clean Si(001)-2×1, band of the Ge-H stretch of GeH2 bonded to Ge (mixed with the antisymmetric Ge-H stretch of GeH2 bonded to two Ge; the higher in wavenumber of 2 such; one mode per cell) at the reacting site after the step Ge2H6(g) → Ge2H5* + H* (at the two atoms of one dimer (bare Si and bare Ge)), 2.4 nm² cell by DFT-PBEsol (remark: the product may have lower forms) -> harmonic vibrational wavenumber ν̃ 2059 1/cm
RuCl2(CO)3 on Si-precovered Ru(0001) (11.8 Si/nm²), in-plane cell area 1.02 nm² by rev-vdW-DF2 (remark: the surface itself rearranges; an adsorbed state may be short-lived; it may split as it lands; the layer has a lower arrangement that the search missed) -> net QTAIM charge on the adsorbate -1.72 e, Δφ on adsorption 0.10 eV, highest harmonic wavenumber of the adsorbate 2035 1/cm
wurtzite AlN (P63mc), Ga on Al's site next to interstitial H, charge 0, spin 1/2, about Cs symmetry, nucleus: Al with 4 N at 1.88 to 1.90 Å, 3.97 Å from the atom with the most spin by r2SCAN on HSE06 geometries (remark: this charge is never the stable one) -> ²⁷Al C_Q 1.80 MHz, Voronoi spin population of the atom 0.012 electrons
amorphous oxide of In and Zn in the atomic ratio 1:2, In atom (bonded to 6 O; 3.81 Å from the defect) at interstitial H (charge -1; as H on metal; nearest metals Zn at 1.7 Å, Zn at 2.0 Å, In at 2.0 Å, In at 2.8 Å and Zn at 3.3 Å) by DFT-r2SCAN (remark: such values missed their lab check, which had only other elements; a learned potential made the glass; it may ionize in a larger cell; usually not the lowest form at this charge) -> nuclear quadrupole interaction constant C_Q(¹¹⁵In) -123 MHz, electric-field-gradient (EFG) asymmetry η 0.86
second transition state in the aqueous cleavage of the Si-P bond of SiH2(OH)-PH2 (a cluster model of phosphorus-doped silicon) by OH⁻ with N(CH3)4⁺, 3 further explicit waters, etchant at 1 mol/L, its parts already together, associative path; at this point: Si-P breaks by ωB97M-V/SMD//B3LYP-D4 -> Si-P Wiberg bond order (bond to the leaving group) 0.25, IAO charge on the central Si atom 1.29 e, intrinsic atomic orbital (IAO) charge of the departing phosphorus -0.68 e
monoclinic hafnium oxide (P2_1/c), Sn_{Hf}–Sc_{Hf} complex, charge 0, spin 1/2, about C1 symmetry, nucleus: O with 3 Hf at 2.04 to 2.19 Å, 2.69 Å from the atom with the most spin by DFT-HSE06 -> ¹⁷O Fermi contact term -11.5 MHz, ¹⁷O anisotropic HFCC A_aniso (A∥ = A_iso + 2A_aniso) -10.2 MHz, Voronoi spin population of the atom 0.058 electrons, s-orbital spin population in the atom's PAW sphere 0.002 electrons, site-projected net spin of p character (PAW sphere) 0.053 electrons
clean GaAs(110) surface, reaction CCl4(g) → CCl3* + Cl* (dissociative adsorption; CCl3 goes to the As atom and Cl to the Ga atom) at two bonded surface atoms (bare Ga and bare As), A = 1.35 nm² per surface cell by HSE06-D3(BJ)//r2SCAN+rVV10 (remark: not checked against measurements) -> E_ads before reaction (negative = bound) -0.57 eV, reaction energy from separated reactants to product -2.30 eV
aqueous-phase scission of the titanium–oxygen bond in TiF3-OTi(OH)3 (a molecular model for TiO2) by the OH⁻ ion, with 3 extra water molecules treated explicitly, 1 mol L⁻¹ etchant, via hydrolysis by ωB97M-V/SMD//B3LYP-D4 (remark: this method missed its lab check; rough, as its top isn't a saddle; the metal has fewer neighbors than in many solids, so may react far more easily than its film; the metal may hold too few waters; ωB97M-V's barriers on metals are below measured ones; forms with a further bridge, which can be much lower, were left out) -> gas-phase electronic contribution to ΔG‡ at 25 °C 43.6 kJ mol⁻¹, continuum solvation correction ΔΔG_solv to the free-energy barrier at 25 °C -16.3 kJ mol⁻¹, contribution of the zero-point energy change to the free energy of activation at 25 °C -3.4 kJ mol⁻¹, thermal enthalpy part of the Gibbs energy barrier at 25 °C -3.2 kJ mol⁻¹, entropic contribution (−TΔS‡) to the Gibbs free energy of activation at 25 °C 7.3 kJ mol⁻¹